OH-terminated Cu₂O(100) (5.6 bridging groups per nm², a model for native Cu oxide) relative to OH-terminated amorphous SiO₂ (4.1 groups per nm²), initial uptake of isopropoxodimethylaluminium with no inhibitor, precursor partial pressure 10 Pa; transition-state theory on r2SCAN+rVV10 (no better than guessing on published processes) (remark: this method missed its lab check on sticking probabilities; first steps on ideal surfaces, not a film's selectivity; one patch of a glass that a learned potential made; the reference surface relaxed to a lower form; the slab has a lower form; this approach missed its lab check on selectivity; uptake on SiO2 may be too high); log10 of the uptake rate on oxidised Cu over that on SiO2 (150 °C): 0.0; log10 of the uptake rate on oxidised Cu over that on SiO2 (250 °C): 0.0; log10 of the uptake rate on oxidised Cu over that on SiO2 (350 °C): 0.0